Simulation summary

According to transition-state theory on HSE06-D3(BJ)//r²SCAN+rVV10, the reaction Ru(tmm)(CO)3 → Ru(tmm)(CO)2* + CO (Ru(tmm)(CO)3 = tricarbonyl(trimethylenemethane)ruthenium) at a full inhibitor layer of acetylacetone (enol) (bound by Hacac + OH* → C5H7O2* + H2O; 3.6 per nm²) on OH-terminated amorphous Al2O3 (7.2 OH nm⁻²) (1.11 nm² periodic slab, gas held at 10 Pa) (remark: not checked against measurements; a higher saddle may lie on the way; a surface atom is drawn up, over an unknown barrier; an unconfirmed saddle; one patch of a glass that a learned potential made; the slab has a lower form; with estimated vibrations) has a log10 of the rate constant of the reaction from the adsorbed state in s⁻¹ (250 °C) of -14.7.
According to r²SCAN with semicore states, an O atom (bonded to 3 In and 1 Zn at 1.94 to 2.27 Å) in InGaZnO4 in the amorphous phase (no defects, quench #3) (remark: such values missed their lab check; a learned potential made the glass; the sign means little, as η is near 1) has a quadrupole coupling C_Q of ¹⁷O of 1.79 MHz.
According to r²SCAN ΔSCF on r²SCAN+rVV10 geometries, an I atom (bonded to 3 Cu of the surface) of adsorbed atomic I on bare Cu(111) (coverage 1.14 per nm²) (remark: not checked against measurements) has a core-level I 3d5/2 binding-energy shift (relative to I bonded to H in gaseous HI, after adding the adsorbate-free surface's work function) of -3.31 eV, an initial-state part of the I 3d5/2 shift (relative to I bonded to H in gaseous HI, after adding the adsorbate-free surface's work function) of 0.48 eV and a final-state (screening) part of the I 3d5/2 shift (relative to I bonded to H in gaseous HI, after adding the adsorbate-free surface's work function) of -3.79 eV.
At the r²SCAN-D4//ωB97X-D3(BJ) level, an intermediate of the gas-phase oxidative addition RhCp + Si2H6 → Rh(SiH3)2Cp (S = 1, with both the original and the newly formed bonds) (remark: not checked against measurements) shows an enthalpy at 298 K relative to the separated reactants of -176.4 kJ/mol.
At the ωB97M-V with measured sublimation enthalpies and rev-vdW-DF2's formation energy of the solid level, the reaction Ir(acac)(CO)2(g) + Al(C2H5)3(g) → IrAl(s) + CH3C(O)CHCCH2(g) + 3 C2H4(g) + 2 CO(g) + H2(g) + H2O(g) (acac: acetylacetonate) (remark: this method missed its lab check) shows a reaction enthalpy at 298 K of 2.89 eV.
According to B2GP-PLYP-D3(BJ)//ωB97X-D3(BJ), the gas-phase dissociation C2F2 → CF + CF (parent molecule: difluoroacetylene) (remark: not checked against measurements) has a bond dissociation energy at 0 K of 4.92 eV.
At the r2SCAN meta-GGA level, phosphorus on the oxygen site in cubic magnesium monoxide (space group Fm-3m) (total magnetic moment 1 μB for q = 0 and 0 μB for q = -1) (remark: such values missed their lab check) shows a relaxation energy (charge 0, from the geometry of charge -1) of 1.01 eV, a Huang Rhys factor (charge 0, from the geometry of charge -1) of 15, an effective phonon energy (charge 0, along the 0/-1 configuration coordinate) of 56 meV, a relaxation energy (charge -1, from the geometry of charge 0) of 1.06 eV, a Huang Rhys factor (charge -1, from the geometry of charge 0) of 16 and an effective phonon energy (charge -1, along the 0/-1 configuration coordinate) of 58 meV.
According to PBEsol ΔSCF on r²SCAN+rVV10 geometries, a Xe atom (no bond to the surface) of reacted XeF2 (split into Xe (with no bond to the surface) and 2 × F (on Si)) on Si(100)-(2×1), with one OH and one H on each dimer, and every OH on the same side of the row (coverage 0.85 per nm²) (remark: not checked against measurements; other products may be lower) has a core-level Xe 3d5/2 binding-energy shift (relative to Xe bonded to 2 F in gaseous XeF2) of -4.65 eV.
At the r2SCAN meta-GGA level, a Ga atom (bonded to 4 O; to 5 O without the defect; 3.86 Å from the defect) at interstitial H (charge +1; as a hydroxyl; nearest metals Zn at 2.4 Å, Zn at 2.4 Å, In at 2.7 Å, In at 2.8 Å and In at 2.8 Å) in a-In–Ga–Zn–O with cation ratio In:Ga:Zn = 2:1:3 (remark: not checked against measurements; a learned potential made the glass; without the cell's charged background, about 0.2 eV higher per unit of positive charge; with the core hole its sign may differ) shows an initial-state Ga 1s binding-energy shift (relative to its element's mean in the defect-free film) of 0.24 eV and an initial-state Ga 1s binding-energy shift (relative to the same atom without the defect) of 0.48 eV.
According to r²SCAN+rVV10, yttrium and niobium co-doped o-HfO2 (Pbcn), dopant contents 12.5% Y and 12.5% Nb of cation sites (zero stress, one Hf24Y4Nb4O64 special quasirandom structure (SQS)) (remark: not checked against measurements) has a shortest edge of the pseudocubic cell of 4.944 Å, a middle edge of the pseudocubic cell of 5.209 Å and a longest edge of the pseudocubic cell of 5.701 Å.
At the r²SCAN ΔSCF on r²SCAN+rVV10 geometries level, a C atom (in C3H7Cl2Si; bonded to 2 H, C and Si) of reacted Si(nPr)Cl3 (split into C3H7Cl2Si (on Hf and O) and Cl (on Hf)) on hydroxylated monoclinic HfO2(-111), with 2.3 terminal OH and 2.3 bridging OH per nm² (coverage 0.76 per nm²) (remark: not checked against measurements; other products may be lower) shows a core-level C 1s binding-energy shift (relative to C bonded to 2 H, C and Si in gaseous Si(nPr)Cl3) of -1.34 eV, an initial-state part of the C 1s shift (relative to C bonded to 2 H, C and Si in gaseous Si(nPr)Cl3) of -0.41 eV and a final-state (screening) part of the C 1s shift (relative to C bonded to 2 H, C and Si in gaseous Si(nPr)Cl3) of -0.93 eV.
At the DFT (PBEsol) level, the [1-11] step on the (110) surface of moly disilicide (C11b structure, unreconstructed, one layer high, from the vicinal (3 2 -1) surface with terraces 9.8 Å wide, lowest-energy edge termination in PBEsol at midway chemical potentials, whose least coordinated atom is Si with 5 neighbours, stoichiometric) shows a lowering of the step energy by relaxation (per period) of 104 meV, a number of missing neighbours per period (within 3.13 Å, beyond the terraces') of 4, a step period of 4.52 Å and a step height of 2.26 Å.
At the r²SCAN-D4//ωB97X-D3(BJ) level, the gas-phase dissociative ionization e⁻ + AlCpMe2 → AlMe2 + Cp⁺ + 2 e⁻ (remark: not checked against measurements) shows a thermochemical threshold energy at 0 K of 11.43 eV.
According to optB88-vdW//rev-vdW-DF2, CHC adsorbed on Mo(111) (lateral cell area: 1.2 nm²) has a mean formation energy per adsorbate (10.0 per nm², against CH4(g) and H2(g)) of 2.37 eV.
At the transition-state theory on rev-vdW-DF2//r²SCAN+rVV10 level, the reaction O-H* + Hf(NMe2)4 → O-Hf(NMe2)3* + HNMe2 (Hf(NMe2)4 = tetrakis(dimethylamido)hafnium) at a full inhibitor layer of 2,2,6,6-tetramethyl-3,5-heptanedione (enol) (bound by Hthd + OH* → C11H19O2* + H2O; 1.4 per nm²), less one molecule per cell, on OH-terminated amorphous SiO2 (4.1 OH nm⁻²) (1.45 nm² periodic slab, gas held at 10 Pa) (remark: not checked against measurements; from a constrained structure, not a true saddle; one patch of a glass that a learned potential made; other bonds change too; the slab has a lower form; with estimated vibrations) shows a log10 of the net rate per site in s⁻¹, ignoring competing reactions (150 °C) of 3.6, a log10 of the net rate per site in s⁻¹, ignoring competing reactions (250 °C) of 2.0 and a log10 of the net rate per site in s⁻¹, ignoring competing reactions (350 °C) of 0.8.
According to r²SCAN+rVV10, the reaction Ti-O + HF → Ti-F + H-O of one molecule with one Ti-O bond in amorphous TiO2 (at one 1.79 Å bond picked for a low product, with the attacked Ti bonded to 5 O, and the leaving O to 2 Ti at an angle of 138° to the bond) (remark: this method missed its lab check on reaction energies; a learned potential made the glass; other bonds change too; the search is unsure in glasses with a metal; the attacked bond doesn't fully break) has a reaction energy (from the free gas and the empty glass, negative if favourable) of -1.33 eV.